DFT results

At the r2SCAN+rVV10 level, a neutral Sr vacancy defect in tetragonal SrRuFeGe2 (space group I-4m2) (pure-element reservoirs, 25-atom supercell) (remark: doubtful: it includes the strain energy of another functional's geometry) shows a defect formation enthalpy ΔH_f of 3.58 eV.

According to HSE06, a thin (10-10)-oriented layer of La3RuIn (thickness ≈ 13 Å, indices referred to the ordered cell, Lu substituted for the outermost La) has an average DOS within approximately ±0.2 eV of the Fermi level of 0.547 states/eV per atom.

According to rVV10, a nanosheet of rhombohedral hafnium diselenide (space group R-3m) (layer count 4) has a cleaving energy of 0.38 J m⁻².

According to PBEsol, Pd at the Au position in triclinic Au2Cu13 (space group P-1) (1 out of 4) has a ΔE_sub of -0.29 eV.

According to LDA, the (10-11) surface of MgZr2 (space group C2/m) (8.2 Å film) (remark: doubtful: it includes the strain energy of another functional's geometry) has a surface energy of 1.43 J m⁻².

According to HSE06, a neutral C vacancy defect (next to 3 Hf, 2 Nb and 1 Ti) in monoclinic TiHf2NbC4 (space group P2/m) (32-atom supercell) has an average DOS within approximately ±0.4 eV of the Fermi level of 0.178 states/eV per atom.

At the vdW-DF2 level, Sb substituting for Sn in Na2ZnSn2S6 (space group Fdd2) (1 in 8) (remark: doubtful) shows a total magnetic moment per cell of 0.494 Bohr magnetons and a max. atomic spin moment m_s of 0.113 Bohr magnetons.

At the r2SCAN level, Sn at the As position (site 1 of 2) in triclinic In3Ga3P4As2 (space group P1) (1 out of 6) shows an a-axis lattice constant of 4.031 Å, a unit-cell edge length b of 8.226 Å, a c-axis lattice parameter of 9.209 Å, a mean dopant-site bond length (CN = 4) of 2.661 Å and an atomic volume change ΔΩ/Ω_0 of 1.189 %.